Simulation summary

When W substituting for Sc in Sc3RuGa3Ge2 (space group P31m) (1 in 9) is calculated with DFT (r2SCAN), the substitution energy E_sub is 3.70 eV.
When the (001) face of tetragonal YRh4Ge2 (space group P42/mnm, #136) (5.8-Å-thick slab) is calculated with DFT-PBEsol, the electron work function is 4.50 eV.
When rhombohedral CsYbS2 (space group R-3m, #166) is calculated with hybrid DFT (HSE06), the V/N is 27.9 Å³ per atom.
When a (10-10) surface slab of YNi2Ge (around 10 Å in thickness, indices relative to the ordered structure's axes) is calculated with hybrid DFT (HSE06), the DOS within ~0.2 eV of EF is 0.413 states/eV per atom.
When a neutral indium-on-rubidium antisite (In_{Rb}) in tetragonal RbIn4 (space group I4/mmm, #139) (supercell size: 25 atoms) is calculated with DFT-PBEsol, the DOS within ~0.4 eV of EF is 0.371 states/eV per atom.
When a neutral rhodium vacancy defect (Vac_{Rh}) (site 3 of 3) in orthorhombic Rh5Sn (space group Cmmm, #65) (Rh-rich environment, 36 atoms per supercell) is calculated with r2SCAN+D3(BJ)-ATM, the ΔEf is 1.72 eV.
We ran N12-SX on the (001) face of tetragonal Mg4VO5 (space group I4/m, #87) (8.5-Å-thick slab) (remark: not the ground state) and found that its largest on-site spin moment is 2.621 μB.
When AlB2PAs2 (space group Imm2) is calculated with DFT-PBEsol, the V/N is 15.6 Å³ per atom.
We ran DFT (r2SCAN) on the (101) face of delta′-dititanium nitride (14.9-Å-thick slab) and found that its average nearest-neighbor distance is 2.020 Å, its z_max − z_min of the slab's atomic positions is 13.63 Å and its shortest interatomic distance is 1.898 Å.
We ran DFT (r2SCAN) on bromine incorporated on the selenium sublattice (Br_{Se}) in tetragonal Sc5Se4 (space group I4/m, #87) (1 in every 12 substituted) and found that its DOS within ~0.4 eV of EF is 0.814 states/eV per atom.
When a neutral niobium vacancy defect (Vac_{Nb}) (4-fold site) in tetragonal Nb5Ge2Sb (space group I4/mcm, #140) (supercell size: 32 atoms) is calculated with DFT-PBEsol (remark: doubtful: it relaxed to a cell whose proportions differ from the given one's by over 8%), the DOS within ~0.4 eV of EF is 0.524 states/eV per atom.
When the (001) face of orthorhombic ZnSi2O5 (space group Cmcm, #63) (14.6-Å-thick slab) is calculated with mTASK, the ionization potential (IP) is 7.49 eV.
We ran LAK on niobium incorporated on the antimony sublattice (Nb_{Sb}) in rhombohedral SnSb2Te4 (space group R-3m, #166) (1 in every 8 substituted) (remark: doubtful: it includes the strain energy of another functional's geometry) and found that its substitution energy E_sub is -0.58 eV.
When a neutral Cd-on-Sn antisite in Mg3CdSn2O8 (space group Imm2) (28-atom cell) is calculated with r2SCAN+D3(BJ)-ATM, the net magnetic moment of the simulation cell (spin only) is 2 μB and the largest on-site spin moment is 0.359 μB.
When hexagonal Hf3RhPd2Al3 (space group P-62m, #189) is calculated with DFT-PBEsol (remark: without LO-TO splitting), the highest optical phonon frequency at Γ is 322 cm⁻¹.
When a nanosheet of triclinic silver(II) hexafluoroantimonate (space group P-1, #2) (1-layer) is calculated with HSE06+D3(BJ), the calculated energy band gap is 0.00 eV.
When cubic Ra2ScPtO6 (space group Fm-3m, #225) is calculated with r2SCAN+rVV10, the DOS within ~0.4 eV of EF is 0.552 states/eV per atom.
When the (010) face of orthorhombic Ir2Pt (space group Cmcm, #63) (11.6-Å-thick slab) is calculated with hybrid DFT (HSE06) (remark: doubtful: it includes the strain energy of another functional's geometry), the surface energy per unit area is 2.42 J/m2.
We ran DFT (r2SCAN) on CuTa2O6 (space group Imm2) and found that its net magnetization is 0.11 Bohr magnetons per atom.
When the (100) face of orthorhombic NbWB (space group Cmcm, #63) (4.9-Å-thick slab) is calculated with hybrid DFT (HSE06), the calculated energy band gap is 0.00 eV.
We ran DFT (r2SCAN) on the (010) surface of FeCoSi (space group Pnma) (5.6 Å film) and found that its electron work function is 4.89 eV.
When a neutral Al vacancy in La3CuAl3Si2 (space group P31m) (27-atom cell) is calculated with DFT (r2SCAN), the mean radial displacement of the defect's first coordination shell (positive outward) is 0.184 Å and the greatest distance moved by any host atom is 0.294 Å.
We ran r2SCAN+D3(BJ)-ATM on a neutral native oxygen interstitial (O_{i}) in trigonal barium cuprate (space group P3121, #152) (supercell size: 36 atoms, reference: pure elements) (remark: doubtful: it includes the strain energy of another functional's geometry) and found that its ΔEf is -1.80 eV.
We ran SCAN on hexagonal Y3IrCuNiAl3 (space group P-6, #174) (remark: doubtful: it includes the strain energy of another functional's geometry) and found that its ΔHf is -0.75 eV per atom.
When a neutral tantalum vacancy defect (Vac_{Ta}) in hexagonal Ta2CN (space group P-6m2, #187) (supercell size: 36 atoms, reference: pure elements) is calculated with DFT (r2SCAN), the ΔEf is 4.10 eV.
When the (110) face of orthorhombic V3C (space group Cmcm, #63) (8.4-Å-thick slab) is calculated with DFT-PBEsol, the DOS within ~0.2 eV of EF is 0.778 states/eV per atom.
We ran MS0 on a (10-10) surface slab of Y2Pt4InAl (around 8 angstroms thick, outermost platinum swapped out for cobalt) and found that its DOS within ~0.2 eV of EF is 0.503 states/eV per atom, its spin polarization around the Fermi energy is -0.38 % and its largest on-site spin moment is 1.838 μB.
We ran DFT-PBEsol on tetragonal SrPdAgSi2 (space group I-4m2, #119) and found that its V/N is 18.7 Å³ per atom.
When orthorhombic MgHfZrIn (space group Pmmm, #47) is calculated with PET-OMat-S (machine-learned potential), the V/N is 21.7 Å³ per atom.
We ran DFT (r2SCAN) on tetragonal VGeO4 (space group I41md, #109) and found that its density is 5.413 g/cm^3, its average nearest-neighbor distance is 1.884 Å, its unit cell dimension a is 6.243 Å, its unit-cell edge length c is 5.906 Å, its average distance from Ge to its 6 nearest neighbors is 1.894 Å and its average distance from V to its 6 nearest neighbors is 1.930 Å.
We ran SevenNet-l3i5 (machine-learned potential) on the (100) face of monoclinic Ag5Cu3 (space group C2/m, #12) (13.5-Å-thick slab) and found that its surface energy per unit area is 0.96 J/m2.
When the (100) face of orthorhombic TiRh2 (space group Pnma, #62) (10.5-Å-thick slab) is calculated with optB86b-vdW, the calculated energy band gap is 0.00 eV.